rutile-type TiO₂ with 3 P and 1 Li substituted on the Ti sublattice per 16-formula-unit cell, stress-free P1 phase, most stable arrangement tested, ideal rutile frame with a ≤ b, single-domain state at fixed strain and 0 K by r2SCAN+rVV10 with PBEsol's Born charges and ε∞ (remark: this method missed its lab check; the rutile cell can't hold a distortion that may lower it; the cell is polar, so this may be a frozen ferroelectric's response; undoped rutile TiO2 comes out much too soft) -> lowest principal static permittivity 36.2, middle principal static permittivity 40.3, highest principal static permittivity 52.4
Ruddlesden-Popper Sr4Ti3O10 with 2 Pb for Sr in 2 formula units, lowest arrangement found, stress-free, space group P-1, the ideal Ruddlesden-Popper cell's axes a ≤ b, single domain at 0 K and fixed strain by r2SCAN+rVV10 with PBEsol's Born charges and ε∞ (remark: this method missed its lab check; functionals disagree on whether it's polar) -> lowest principal static permittivity 82.5, middle principal static permittivity 261, highest principal static permittivity 458
anatase-based superlattice with TiO₂ and HfO₂ layers parallel to the (001) plane, 2/1 cation-layer sequence, relaxed at zero stress, symmetry C2/c, ideal anatase axes, a ≤ b, 0 K single domain, strain frozen by GGA-PBEsol (remark: the same calculation in r2SCAN+rVV10 missed its lab check) -> lowest principal static permittivity 19.3, middle principal static permittivity 48.3, highest principal static permittivity 54.9
anatase TiO2 with 1 Nd for Ti and 1 F for O in 16 formula units, lowest arrangement found, stress-free, space group P1, the ideal anatase cell's axes a ≤ b, single domain at 0 K and fixed strain by r2SCAN+rVV10 with PBEsol's Born charges and ε∞ (remark: this method missed its lab check; the cell is polar, so this may be a frozen ferroelectric's response) -> lowest principal static permittivity 29.2, middle principal static permittivity 49.1, highest principal static permittivity 62.5
rutile-type TiO₂ with 1 Y and 1 P substituted on the Ti sublattice per 16-formula-unit cell, stress-free P1 phase, most stable arrangement tested, ideal rutile frame with a ≤ b, single-domain state at fixed strain and 0 K by LDA (remark: the same calculation in r2SCAN+rVV10 missed its lab check; the rutile cell can't hold a distortion that may lower it; the cell is polar, so this may be a frozen ferroelectric's response; undoped rutile TiO2 comes out much too soft) -> lowest principal static permittivity 98.0, middle principal static permittivity 121, highest principal static permittivity 167
anatase-based superlattice with TiO₂ and ZrO₂ layers parallel to the (100) plane, 2 and 2 cation planes in turn, stress-free, space group Pc, the ideal anatase cell's axes, single domain at 0 K and fixed strain by LDA (remark: the same calculation in r2SCAN+rVV10 missed its lab check; its symmetry isn't settled) -> lowest principal static permittivity 21.9, middle principal static permittivity 25.8, highest principal static permittivity 73.6
rutile TiO₂ with 1 Ti replaced by Ga and 1 interstitial lithium in a supercell of 16 formula units, T = 0 K, single domain, strain fixed at the zero-stress geometry, most favorable configuration found, SG Cm, ideal rutile cell axes, a ≤ b by r2SCAN+rVV10 with PBEsol's Born charges and ε∞ (remark: this method missed its lab check; the rutile cell can't hold a distortion that may lower it; undoped rutile TiO2 comes out much too soft) -> lowest principal static permittivity 82.0, middle principal static permittivity 98.2, highest principal static permittivity 139
rock-salt MgO with 6 Be for Mg in 16 formula units, one quasi-random cell, stress-free, space group P1, pseudocubic axes a ≤ b ≤ c, single domain at 0 K and fixed strain by LDA (remark: the same calculation in r2SCAN+rVV10 missed its lab check; the rock-salt cell is probably only metastable; the rock-salt cell is far from its ideal form; r2SCAN+rVV10 misses the rise in permittivity seen in real (Be,Mg)O films) -> lowest principal static permittivity 6.41, middle principal static permittivity 7.79